Task: estimate the RPBE on rescaled r2SCAN geometries result for diffusion of interstitial nitrogen in Ru (P6$_3$/mmc, hexagonal) (remark: the same calculation in r2SCAN missed its lab check on diffusivities).
Answer: E$_m$ along [001] (no ZPE) 0.90 eV and activation energy for migration parallel to [001] including r2SCAN zero-point energy 0.90 eV

Q: What does PBEsol on rescaled r2SCAN geometries give for diffusion of interstitial fluorine in TaN (P$\bar{6}$m2, hexagonal) (remark: not checked against measurements; a lower path may have been missed)?
A: The E$_m$ along [001] (no ZPE) is 3.24 eV and the activation energy for migration parallel to [001] including r2SCAN zero-point energy is 3.20 eV.

Q: What does DFT (r2SCAN) give for diffusion of interstitial fluorine in IrO$_2$ (P4$_2$/mnm, tetragonal) (remark: not checked against measurements)?
A: The E$_m$ along [001] (no ZPE) is 0.37 eV and the energy barrier to diffusion along [001] with zero-point correction is 0.34 eV.

Task: estimate the RPBE on rescaled r2SCAN geometries result for diffusion of interstitial hydrogen in RuO$_2$ (P4$_2$/mnm, tetragonal) (remark: not checked against measurements; run without spin, though r2SCAN would give the crystal moments).
Answer: E$_m$ along [001] (no ZPE) 0.87 eV and activation energy for migration parallel to [001] including r2SCAN zero-point energy 0.72 eV